First-principles data

Formula  System  Theory  Remark  Result
interstitial F in amorphous In-Ga-Zn oxide (In:Ga:Zn = 1:3:2)  mean over 3 sites with 1 In + 1 Ga around the defect's anion, Fermi level at the conduction band minimum, against ½F2  hybrid DFT (HSE06)  a learned potential made the glass; not checked against measurements  E_form, charge state -1 -3.32 eV
otherwise H-terminated Si(111)  band of the bend of SiH bonded to three Si (4 modes per cell) at the reacting site before the step SiH2Cl2(g) → SiHCl2* + H* (at two neighbouring top atoms (bare Si and bare Si)), 1.2 nm² surface cell  r2SCAN+rVV10  -  harmonic vibrational frequency of the band's lowest mode 624 cm-1; highest harmonic frequency in the band 633 cm-1
fluorinated monoclinic ZrO2 (001) surface with 7.5 F in bridging sites per nm², after 0.9 HF per nm² adsorbed  removal of one surface atom as ZrF4(g), 1.07 nm² supercell  RPBE//r2SCAN+rVV10  not checked against measurements; an upper bound  lowest-energy removal cost among the sites examined, any ligands taken off the surface 2.30 eV
one Mg atom on free-standing monolayer 1H-MoSe2 with two neighbouring empty Se columns  -  HSE06+rVV10 on r2SCAN+rVV10 geometries  not checked against measurements; assumes that the spin changes freely; leaving the opening costs more  out-of-plane migration barrier through the layer from the landing site 0.32 eV; cross-layer diffusion barrier from the global-minimum site 0.32 eV